Computed values

Crystal & Symmetry & System & Functional & Sn–O interatomic distance (3 closest O neighbours) [angstrom] & Sn–O bond-stretching stiffness for each of the 3 O atoms closest to Sn [eV/Å²] & 4th shortest Sn–O interatomic distance [angstrom] & Sn–O stretching force constant for the 4th nearest O atom [eV/Å²] & 5th shortest Sn–O interatomic distance [angstrom] & Sn–O stretching force constant for the 5th nearest O atom [eV/Å²] \\
\hline
ZnInGaO4 & R3m & Sn on Ga's site, ordered model, charge +1 & r2SCAN & 2.00 & 13.5 & 2.01 & 11.8 & 2.03 & 11.4 \\